PBEsol on HSE06 geometries gives Si on Hf's site next to Ti on Hf's site in monoclinic HfO2 [P21/c] (charge -1, spin 1/2, about C1 symmetry, nucleus: O with 1 Ti at 2.07 Å and 3 Hf at 2.17 to 2.26 Å, 2.07 Å from the atom with the most spin) (remark: the sign means little, as η is near 1) a nuclear quadrupole coupling constant of ¹⁷O of 0.72 MHz.